Crystal; System; Functional; Remark; Thermochemical threshold at 0 K [eV]
gas-phase ion-pair formation e⁻ + HiPr-amd → iPr-amd⁺ (rearranged) + H⁻ + e⁻; parent molecule: N,N'-diisopropylacetamidine; r²SCAN-D4//ωB97X-D3(BJ); not checked against measurements; 8.86
the gas-phase dissociative electron attachment e⁻ + PbO2 → PbO⁻ + O; -; PBE0-D3(BJ)//ωB97X-D3(BJ); not checked against measurements; 0.79
gas-phase DI channel e⁻ + CFClBr → 2e⁻ + CFBr⁺ + Cl; -; B2GP-PLYP-D3(BJ)//ωB97X-D3(BJ); not checked against measurements; 12.31
Br⁻ formation from gas-phase CoBr by electron attachment with loss of atomic Co; -; B2GP-PLYP-D3(BJ)//ωB97X-D3(BJ); "not checked against measurements; the double hybrid and the other functionals disagree; spin-contaminated; an electronic state is unsure"; -0.56
dissociative electron ionisation of an isolated GeCl2Br molecule giving neutral GeClBr, Cl⁺ and 2 outgoing electrons; -; PBE0-D3(BJ)//ωB97X-D3(BJ); not checked against measurements; 15.05
gas-phase ion-pair formation e⁻ + BH(NMe2) → BH⁻ + NMe2⁺ + e⁻; -; ωB97M-V//ωB97X-D3(BJ); "not checked against measurements; a ground state's spin is unsure; the ion is taken intact, though it has a lower isomer"; 13.26
the gas-phase dissociative electron attachment e⁻ + ZrClBr3 → ZrBr3 + Cl⁻; -; r²SCAN-D4//ωB97X-D3(BJ); not checked against measurements; 1.36
the gas-phase ion-pair formation e⁻ + OsF5 → OsF4⁺ + F⁻ + e⁻; -; PBE0-D3(BJ)//ωB97X-D3(BJ); "not checked against measurements; a ground state's spin is unsure"; 11.02
gas-phase DI channel e⁻ + SiBr3I → 2e⁻ + SiBr2I⁺ + Br; -; r²SCAN-D4//ωB97X-D3(BJ); not checked against measurements; 11.14
the gas-phase dissociative ionization e⁻ + C2F3Cl → CFClCF⁺ + F + 2 e⁻; parent molecule: chlorotrifluoroethylene; ωB97M-V//ωB97X-D3(BJ); a ground state's spin is unsure; 15.09
H atom elimination from PbH3 upon gas-phase electron capture to leave the PbH2⁻ anion; -; CCSD(T)//ωB97X-D3(BJ); not checked against measurements; 0.28
the gas-phase dissociative electron attachment e⁻ + GaH(AsH3) → Ga(AsH3)⁻ + H; -; PBE0-D3(BJ)//ωB97X-D3(BJ); not checked against measurements; 2.19